Simulation summary

r2SCAN+SOC run on Au2CuIn2Sn (space group P-4m2) finished: density of states within about 0.4 eV of the Fermi level = 0.359 states/eV per atom
BLYP run on Ba4Ag3Ga (space group Pmm2), neutral Ba vacancy (next to 3 Ag and 4 Ga), 32-atom cell finished: density of states within about 0.4 eV of the Fermi level = 0.759 states/eV per atom